Task: estimate the transition-state theory on r2SCAN+rVV10 result for Mo(CO)6 adsorbed on a full inhibitor layer of butyltrihydroxysilane (bound by Si(nBu)(OH)3 + OH* → SiC4H11O3* + H2O; 3.6 per nm²) on amorphous Al2O3 with 7.2 OH/nm² (simulation cell cross-section 1.11 nm²) (remark: not checked against measurements; one patch of a glass that a learned potential made; the reference layer relaxed to a lower form; the slab has a lower form; with estimated vibrations).
Answer: log10 of the prefactor of molecular desorption in s⁻¹ at 250 °C 16.4

Task: estimate the PBEsol + defect scattering theory result for the palladium self-interstitial (Pd_i) in PdAl in P2_13 (remark: not checked against measurements).
Answer: specific residual resistivity (dilute limit) 23.0 μΩ cm per at.%

Q: What does PBE0-D3(BJ)//ωB97X-D3(BJ) give for gaseous Ir(PF3) (name: (trifluorophosphine)iridium) (remark: not checked against measurements; includes a large, rough spin-orbit shift; a ground state's spin is unsure)?
A: The EA_ad is 1.15 eV and the first VDE of the corresponding monoanion is 1.36 eV.

Q: What does r2SCAN with HSE06 band edges + a polaron self-interaction correction give for erbium incorporated on the zirconium sublattice (Er_Zr) in ferroelectric orthorhombic zirconium(IV) oxide (remark: a charge may not be stable; such peaks were too low in GaN; this method missed its lab check on levels)?
A: The PL peak position for radiative electron capture by the 0 charge state is 3.72 eV.

Task: estimate the DFT (r2SCAN) result for interstitial N at the Σ5 (310)[001] symmetric tilt grain boundary in CsCl-type IrAl (most stable interstitial site, one solute atom per 0.85 nm²) (remark: not checked against measurements).
Answer: ΔE for moving the solute from an interstitial site in bulk IrAl to the segregation site (negative = downhill) -2.97 eV

Task: estimate the RPBE//rev-vdW-DF2 result for the reaction TiCpNCl* → TiNCl* + (Cp)* on N/Ti-terminated TiN(100) (remark: DFT didn't follow the whole path).
Answer: forward barrier Ea,fwd, referenced to the adsorbed reactant 1.61 eV

Q: What does HSE06 on r2SCAN geometries give for a Ga atom (bonded to 4 O; to 5 O without the defect; 2.73 Å from the defect) at interstitial H (charge +1; as a hydroxyl; nearest metals Ga at 2.5 Å, Ga at 2.5 Å, Ga at 2.7 Å, Ga at 2.7 Å and Ga at 2.8 Å) in amorphous phase of In-Ga-Zn-O with 1:4:1 cation stoichiometry (remark: such values missed their lab check; a learned potential made the glass)?
A: The ⁷¹Ga quadrupole coupling C_Q (eQV_zz/h) is 21.8 MHz.

Q: What does r2SCAN with HSE06 band edges give for an interstitial cobalt atom (Co_i) in zinc-blende boron nitride (remark: a lower state may be missing)?
A: The most positive stable charge state is 3 e and the minimum stable charge q_min is -1 e.

Q: What does harmonic transition-state theory on optB88-vdW//rev-vdW-DF2 give for Al(CH3)* → Al* + CH3* on Ni(111) (remark: the same calculation in rev-vdW-DF2 missed its lab check on barriers)?
A: The log₁₀ of the forward rate constant kf (s⁻¹) at 200 °C is -1.2, the log₁₀ of the forward rate constant kf (s⁻¹) at 300 °C is 1.1, the log₁₀ of the forward rate constant kf (s⁻¹) at 400 °C is 2.7 and the log10 of the backward rate constant in site⁻¹ s⁻¹ at 300 °C and unit coverages is 8.0.

Task: estimate the DFT (r2SCAN) result for polar orthorhombic HfO2 (space group 29) with cation-site Sc at 6.25% and compensating O vacancies on 1.56% of the O sublattice ((111) film with εxx = εyy = +1% in the film plane, one quasirandom Hf30Sc2O63 supercell, monodomain, index 1 for the long axis, index 3 for the polarization direction relative to fluorite) (remark: not checked against measurements).
Answer: piezoelectric charge constant d33,f of a clamped film, perpendicular to the film plane -0.94 pm/V

Q: What does PBE0-D4//rev-vdW-DF2 give for Mo(C5H5)(CO)3H (solid) (molecular crystal, sp. gr. P21/c, Z(primitive) = 4) (remark: the same calculation in rev-vdW-DF2 missed its lab check on differences between like compounds)?
A: The ΔE_sub (static, no vibrations) is 81.2 kJ mol⁻¹, the subl. enthalpy (298 K) is 75.8 kJ mol⁻¹ and the D4 contribution to ΔE_sub (static) is 76.8 kJ mol⁻¹.

Task: estimate the PBE0-D3(BJ)//ωB97X-D3(BJ) result for the IrCl2⁻ + Br dissociation channel of electron attachment to an isolated IrCl2Br molecule (remark: not checked against measurements).
Answer: thermochemical threshold at 0 K -0.81 eV